First-principles data

gaseous Si2F6, name: hexafluorodisilane
functional: B2GP-PLYP-D3(BJ)//ωB97X-D3(BJ)
remark: not checked against measurements
vertical detachment energy (VDE) of the anion: 2.28 eV

gaseous ZrI3, name: zirconium triiodide
functional: PBE0-D3(BJ)//ωB97X-D3(BJ)
remark: not checked against measurements; a ground state's spin is unsure; probably a little low, as the bonds to iodine come out too short
vertical detachment energy (VDE) of the anion: 1.92 eV

gaseous Bi(NH2)3, name: triamidobismuth
functional: CCSD(T)//ωB97X-D3(BJ)
remark: not checked against measurements; the ion is at best metastable
vertical detachment energy (VDE) of the anion: 0.90 eV

gaseous Hf(OMe)3(SMe), name: (methanethiolato)trimethoxohafnium
functional: B2GP-PLYP-D3(BJ)//ωB97X-D3(BJ)
remark: not checked against measurements; the ion is at best metastable
vertical detachment energy (VDE) of the anion: 1.09 eV

gaseous Ru(CO)(PF3), name: carbonyl(trifluorophosphine)ruthenium
functional: B2GP-PLYP-D3(BJ)//ωB97X-D3(BJ)
remark: not checked against measurements
vertical detachment energy (VDE) of the anion: 2.67 eV

gaseous Hf(MeCp), name: (methylcyclopentadienyl)hafnium
functional: B2GP-PLYP-D3(BJ)//ωB97X-D3(BJ)
remark: not checked against measurements; a ground state's spin is unsure; spin-contaminated; more diffuse functions might bind the anion more
vertical detachment energy (VDE) of the anion: 0.27 eV

gaseous CF3COOH, name: trifluoroacetic acid
functional: CCSD(T)//ωB97X-D3(BJ)
remark: not checked against measurements; the ion is at best metastable
vertical detachment energy (VDE) of the anion: 1.10 eV

gaseous Mo(PMe3), name: (trimethylphosphine)molybdenum
functional: ωB97M-V//ωB97X-D3(BJ)
remark: not checked against measurements
vertical detachment energy (VDE) of the anion: 0.22 eV

gaseous SnMe3I, name: iodotrimethyltin
functional: ωB97M-V//ωB97X-D3(BJ)
remark: not checked against measurements; probably a little low, as the bonds to iodine come out too short
vertical detachment energy (VDE) of the anion: 1.94 eV

gaseous HONO, name: nitrous acid
functional: B2GP-PLYP-D3(BJ)//ωB97X-D3(BJ)
remark: not checked against measurements
vertical detachment energy (VDE) of the anion: 0.89 eV

gaseous MnMe(CO), name: carbonyl(methyl)manganese
functional: r2SCAN-D4//ωB97X-D3(BJ)
remark: not checked against measurements
vertical detachment energy (VDE) of the anion: 0.67 eV

gaseous Zr(NEtMe), name: (ethylmethylamido)zirconium
functional: ωB97M-V//ωB97X-D3(BJ)
remark: not checked against measurements
vertical detachment energy (VDE) of the anion: 0.52 eV